Simulation summary

InGaZnO4 in the amorphous state, O atom (bonded to 1 In and 3 Zn; 3.28 Å from the defect) at an O vacancy (charge +2; the missing O was bonded to 1 In and 3 Zn; nearest metals Zn at 2.0 Å, Zn at 2.1 Å, In at 2.3 Å, Zn at 2.6 Å and In at 3.2 Å)
functional: DFT (r2SCAN)
remark: not checked against measurements; a learned potential made the glass; without the cell's charged background, about 0.2 eV higher per unit of positive charge; with the core hole its sign may differ
initial-state chemical shift of the O 1s binding energy from its mean in the defect-free film: 0.38 eV
initial-state ΔBE(O 1s) vs. the same atom without the defect: 0.34 eV

Ga2O3 in the amorphous state, O atom (of a hydroxyl; neighbours Ga at 1.95 Å (which has 5 O), Ga at 1.96 Å (5 O); H at 0.975 Å; 0.98 Å from the defect) at interstitial H (charge +1; as a hydroxyl; nearest metals Ga at 2.3 Å, Ga at 2.4 Å, Ga at 2.5 Å, Ga at 2.7 Å and Ga at 3.1 Å)
functional: DFT (r2SCAN)
remark: not checked against measurements; a learned potential made the glass; without the cell's charged background, about 0.2 eV higher per unit of positive charge; with the core hole its sign may differ
initial-state chemical shift of the O 1s binding energy from its mean in the defect-free film: 0.62 eV
initial-state ΔBE(O 1s) vs. the same atom without the defect: 0.79 eV